Calculated properties

- Hf$_{2}$PtS$_{5}$Se (#156): HSE06+D3(BJ) calculated band gap 0.96 eV
- KRbCa$_{2}$AsSb (#99): HISS+SOC calculated band gap 2.09 eV
- orthorhombic tridymite (SiO2) (C2221), +1.6% uniaxial strain along [100], other dimensions held: AM05 calculated band gap 5.74 eV; vs measured: unstrained SiO2 (phase not stated): band gap 9.0 eV (300 K)
- TaSn$_{2}$S$_{2}$Se$_{4}$ (#156): rVV10 calculated band gap 0.00 eV